First-principles data

PBEsol predicts that anti-ThCr2Si2-type Er2BiO2 (I4/mmm, No. 139) has a density of states within about 0.2 eV of the Fermi level of 2.309 states/eV per atom, a spin polarisation near the Fermi level of -94.42 % and a largest spin moment on one atom of 2.715 μB.

PBEsol gives Y6Al2O (Fm-3m, No. 225) a density of states within about 0.2 eV of the Fermi level of 0.771 states/eV per atom, a shear modulus (Hill average) of 42.11 GPa, a Young's modulus (Hill average) of 104.6 GPa, an elastic constant C11 of 115.1 GPa, an elastic constant C12 of 44.07 GPa and an elastic constant C44 of 47.19 GPa.